According to r2SCAN, monoclinic MoBr₃ (C2/m) has a net moment of 0.00 μB per atom. According to vdW-DF-cx, rhombohedral CaRhF₆ (R3̄) has a net moment of 0.12 μB per atom. At the LDA+SOC level, orthorhombic NiIrCo₂ (F222) shows a net moment of 0.87 μB per atom. According to HSE06, VTe2 (P-6m2) (+2% biaxial strain in the (0001) plane, other dimensions held) has a net moment of 0.33 μB per atom. According to BLYP, orthorhombic La₂Co₄Bi₃As (Amm2) has a net moment of 0.37 μB per atom. According to LDA (VWN), inverse perovskite Er₃InN has a net moment of 1.57 μB per atom. At the HSE06 level, tetragonal HfTi₂Li₃ (P4/mmm) shows a net moment of 0.42 μB per atom. According to HSE12s, orthorhombic Mn₂RhB₂ (Cmmm) (+1.5% shear, axes [010] and [001]) has a net moment of 1.72 μB per atom.